When a Zn atom (bonded to 4 O; 3.54 Å from the defect) (the higher in coupling of 2 such) at an O vacancy (charge +2; the missing O was bonded to 1 In and 2 Zn; nearest metals Zn at 2.0 Å, In at 2.1 Å, Zn at 2.4 Å, Zn at 3.4 Å and Zn at 3.4 Å) in amorphous indium-zinc oxide (1:1 In:Zn) is calculated with HSE06 on r²SCAN geometries (remark: such values missed their lab check; a learned potential made the glass; includes a lasting rearrangement of the glass), the ⁶⁷Zn quadrupolar coupling constant C_Q is 22.1 MHz.
We ran ωB97X-D3(BJ) on the reactant complex of the gas-phase abstraction Al(CH3CH(CH3)O)(CH3)2 + H → Al(CH3C(CH3)O)(CH3)2 + H2 (doublet) and found that its carbon–hydrogen distance for the bond that the reaction cleaves is 1.11 Å, its Mayer bond order of the C–H bond broken in the reaction is 0.92, its interatomic distance for the H-H bond made in the reaction is 2.82 Å and its bond order (Mayer) of the H-H bond created by the reaction is 0.00.
We ran LDA on rescaled PBEsol geometries on the (332) surface of TiN in Fm-3m (unreconstructed, vicinal to Ti-ended (111), second lowest-energy edge termination in PBEsol at midway chemical potentials, whose least coordinated atom is Ti with 2 neighbours, with 0.33 fewer N atoms per period than the crystal and its terraces would have) (remark: not checked against measurements) and found that its γ_surf (chemical potentials midway between the pure elements' limits) is 4.55 J/m2.
We ran r²SCAN+rVV10 on planar-constrained hexagonal h-BeO with 33.3% of the cations replaced by Zn (stress-free, one quasi-random Be32Zn16O48 cell) and found that its mean Bader charge on Be atoms is 1.76 e, its mean Bader charge on Zn atoms is 1.30 e and its mean Bader charge on O atoms is -1.61 e.
When oxygen vacancy in amorphous mixed In–Ga oxide, metal ratio In:Ga = 2:1 (180-atom sample no. 8) is calculated with HSE06 + transition-state theory with r²SCAN prefactors (remark: a learned potential made the glass; not checked against measurements), the log10 of the diffusion pre-exponential factor D0 in cm²/s, charge state +2, 100 to 400 °C is -1.3.
When the gas-phase ligand-exchange reaction InH2F + BH3 → InH3 + BH2F is calculated with PBE0-D3(BJ)//ωB97X-D3(BJ) (remark: not checked against measurements), the heat of reaction ΔH at 298 K is -75.1 kJ mol⁻¹.
When Si-Si oxidation in SiHF2-SiH3 (Si cluster model) by aqueous H2O2 + HCl (3 further explicit waters, etchant at 1 mol/L, its parts already together, an alternative to the lowest path found, one-step oxidation) is calculated with ωB97M-V/C-PCM//B3LYP-D4 (remark: this method missed its lab check), the ΔG‡(25 °C, largest rise from reactants or any earlier minimum) is 90.8 kJ mol⁻¹.
We ran HSE06 hybrid DFT on Si on B's site next to a vacancy of B in BN in F-43m (charge 0, spin 1, about Cs symmetry, nucleus: B with 4 N at 1.53 to 1.58 Å, 1.53 Å from the atom with the most spin, mean of 2 alike) (remark: in a test radical the isotropic part was over 25% off the all-electron value) and found that its smallest-magnitude principal value of the ¹¹B hyperfine tensor is -6.62 MHz, its intermediate-magnitude principal value of the ¹¹B hyperfine tensor is -10.9 MHz, its principal ¹¹B hyperfine coupling constant with the largest absolute value is -11.7 MHz and its part of the ¹¹B hyperfine constant a_iso due to core-electron spin polarization is 0.97 MHz.
We ran r2SCAN meta-GGA on an O atom (bonded to 2 In and 2 Zn; 3.12 Å from the defect) at an O vacancy (charge +2; the missing O was bonded to 3 In; nearest metals In at 2.3 Å, In at 2.7 Å, In at 2.8 Å, Zn at 2.9 Å and Zn at 3.0 Å) in amorphous indium-zinc oxide (2:1 In:Zn) (remark: such values missed their lab check; a learned potential made the glass; includes a lasting rearrangement of the glass) and found that its ¹⁷O quadrupole coupling C_Q (eQV_zz/h) is -1.55 MHz and its quadrupolar asymmetry is 0.69.
When C_{Al} in cubic ordered Ga0.25Al0.75P in P-43m (an ordered alloy) is calculated with G0W0 from r²SCAN + r²SCAN relaxation energies (remark: a charge may not be stable; not converged with the cell's size; not checked against measurements), the charge-state transition level (1+/0) referenced to the VBM is 1.86 eV and the charge-state transition level (0/1-) referenced to the VBM is 1.97 eV.
When bulk InAs (F-43m) in which 3.12% of the indium sites are occupied by zirconium (impurity density 5.6×10²⁰ cm⁻³) (periodic array of neutral dopants, at the undoped r2SCAN+rVV10 lattice, site symmetry 222, no spin-orbit coupling) is calculated with LAK on r²SCAN geometries (remark: the same calculation in HSE06 missed its lab check; another form is close in energy, and other methods may prefer it; the band is ill-defined, so it's taken as rigid; dopant states pin the Fermi level, so the carrier count is an estimate), the εF − εv is 1.115 eV and the absorption-edge blueshift is 0.546 eV.
We ran r2SCAN meta-GGA on Ar trapped at a vacancy of W in WC in P-6m2 (Ar next to 6 C and 7 W) (remark: not checked against measurements; the small cell strains the interstitial, raising its energy) and found that its ZPE-uncorrected E_bind(Ar_i–vacancy) with attraction taken as positive is 9.01 eV and its interstitial Ar–vacancy binding energy including zero-point energy (positive = attractive) is 9.03 eV.
We ran r²SCAN+rVV10 on a shorted MIM capacitor with a wurtzite ZnO(0001) dielectric and Ta(110) electrodes (8 cation planes thick, bcc Ta strained to fit the film, single domain, at the interface that the polarization points away from) (remark: not checked against measurements; an electrode reconstructed; an interface reacted) and found that its distance between the film's outermost cation plane and the first electrode plane is 2.44 Å, its intralayer buckling of the electrode's 1st layer is 0.31 Å, its areal Bader charge density of the nearer half of the electrode is 13.54 e/nm², its average atoms-in-molecules (AIM) charge q(O) of the film's outermost oxygen is -1.31 e and its maximum protrusion of film oxygen beyond the film's outermost cations is 2.77 Å.
When N replacing O, plus added H, near the interface of an amorphous HfO2 layer on amorphous InGa3Zn2O8 (0.6 Å into the amorphous InGa3Zn2O8 from interface 1) is calculated with HSE06 hybrid DFT (remark: one site in one model; the passivant doesn't stay bonded at the defect), the total spin moment in charge state +1 is 1 Bohr magnetons and the largest Hirshfeld-projected spin on any one atom, an N atom, charge state +1 is 0.80 Bohr magnetons.
We ran r²SCAN on r²SCAN+rVV10 geometries on an isolated slab with 6 metal-atom layers built from bulk P42/nmc Hf0.5Zr0.5O2 in the (110) orientation (indexed on a 3.6 × 3.6 × 5.2 Å cell, Hf and Zr in alternate planes, with 1 HF taken up on each face per 26 Å² cell) (remark: not checked against measurements; the bare film is only metastable; it may have no barrier to the lower form; only metastable) and found that its E_ads per HF on the clean slab (negative if exothermic) is -2.396 eV.
When gaseous Se(tBu)Cl (name: (tert-butyl)chloroselenium) is calculated with G0W0@ωB97X-D3(BJ)//ωB97X-D3(BJ), the vertical ionization energy from occupied level 1 (counted from the HOMO, degenerate levels as one) is 8.6 eV, the vertical ionization energy from occupied level 2 (counted from the HOMO, degenerate levels as one) is 10.5 eV, the vertical ionization energy from occupied level 3 (counted from the HOMO, degenerate levels as one) is 12.1 eV, the vertical ionization energy from occupied level 4 (counted from the HOMO, degenerate levels as one) is 12.2 eV, the vertical ionization energy from occupied level 5 (counted from the HOMO, degenerate levels as one) is 12.5 eV and the vertical ionization energy from occupied level 6 (counted from the HOMO, degenerate levels as one) is 13.1 eV.
When Ge_{Co} in cubic Co in Fm-3m is calculated with RPBE (remark: this method missed its lab check), the ΔE^f (hydrostatic, ΔV/V0 = -1.5%) is 39 meV, the ΔE^f (hydrostatic, ΔV/V0 = +1.5%) is -37 meV, the change in defect formation energy at -2% biaxial strain in the (111) plane is 73 meV, the change in defect formation energy at +2% biaxial strain in the (111) plane is -72 meV, the strain-induced shift in formation energy, uniaxial stress along [100], ε = -1% is 6 meV and the strain-induced shift in formation energy, uniaxial stress along [100], ε = +1% is -7 meV.
When Va_{O} in zircon-type ZrSiO4 (net spin 1 μB at charge -1 and 0 μB at charge -2, in a metastable form at charge -1) is calculated with r2SCAN meta-GGA (remark: the spin is unsure; a lower electronic state was found; from an extrapolated curve; such values missed their lab check), the Franck–Condon energy EFC in final charge state -2, from the ground-state geometry of initial charge state -1 is 0.75 eV and the dimensionless Huang–Rhys coupling constant S for the defect relaxing in charge state -2 from its charge -1 geometry is 19.
We ran HISS on a H_{i}-Va_{O} pair in monoclinic HfO2 in P21/c (on the O site with 4 Hf neighbours at a mean 2.20 Å, net spin 1 μB at charge 0 and 0 μB at charge -1, in a metastable form at charge 0) (remark: one charge is never the lowest (negative U)) and found that its total mass-weighted distortion ΔQ (0/-1) is 4.37 amu^½ Å and its max. atomic displacement, 0/-1 is 1.57 Å.
When Tc_{Al} in wurtzite AlN (charge +2, spin 1, about C3v symmetry) is calculated with r²SCAN on HSE06 geometries, the N↑ − N↓ summed over all Al atoms is 0.13 electrons, the N↑ − N↓ summed over all N atoms is 0.44 electrons and the N↑ − N↓ summed over all Tc atoms is 1.42 electrons.
When Hg_{Ga} in wurtzite GaN (charge +1, spin 1, about Cs symmetry, nucleus: Ga with 4 N at 1.93 to 1.95 Å, 1.95 Å from the atom with the most spin, mean of 3 alike) is calculated with r²SCAN on HSE06 geometries (remark: the isotropic part lacks core polarization; in a test radical the isotropic part was over 25% off the all-electron value), the isotropic hyperfine parameter a(⁶⁹Ga) is -40.0 MHz and the b(⁶⁹Ga) (axial hf term, A∥ = a + 2b) is 0.67 MHz.
When the reaction Si-O + NH3 → Si-NH2 + H-O of one molecule with one Si-O bond in a-SiOₓ (x = 1.5, Si44O66 model) (at one 1.64 Å bond picked for a low transition state, with the attacked Si bonded to 3 O and 1 Si, and the leaving O to 2 Si at an angle of 141° to the bond, in the product) is calculated with r²SCAN+rVV10 (remark: the glass is a bond-switching model), the internuclear distance r between the attacked silicon and the leaving oxygen is 2.69 Å, the distance between the attacked Si and the N of the molecule is 1.75 Å, the N(molecule)–H(transferred) distance is 1.59 Å and the leaving O–transferred H separation is 1.02 Å.
When an O atom (in C2HF3O2; bonded to H and C; accepting an H bond from O) of reacted CF3COOH (inserted into a surface Si-N bond) on amorphous Si2N2O with 1.7 NH2, 3.4 OH and 3.4 NH per nm² (coverage 0.85 per nm²) is calculated with PBEsol ΔSCF on r²SCAN+rVV10 geometries (remark: not checked against measurements; one small patch, and a learned potential made the glass; the surface is metastable, as it has a lower form; other products may be lower), the binding-energy shift ΔEb of the O 1s photoemission peak, taking O attached to both H and C in gas-phase CF3COOH as zero is -2.63 eV.
We ran rev-vdW-DF2//r²SCAN+rVV10 on CO adsorbed on the (10-10) face of β-Si3N4 carrying 4.5 × 10¹⁴ cm⁻² NH2 and 4.5 × 10¹⁴ cm⁻² NH (coverage 0.76 per nm², intact) (remark: not checked against measurements) and found that its E_ads (negative for stable adsorption) is -0.19 eV.